{"compound": "tetragonal titanium palladium germanide (TiPd₄Ge₃)", "space_group": "I4/mmm", "method": "PBEsol", "remark": "without LO-TO splitting", "top optical phonon [cm-1]": 229}
{"compound": "tetragonal yttrium rhodium phosphide (Y₂Rh₅P₂)", "space_group": "P4/mmm", "method": "PET-OMat-S (machine-learned potential)", "remark": "without LO-TO splitting", "top optical phonon [cm-1]": 387}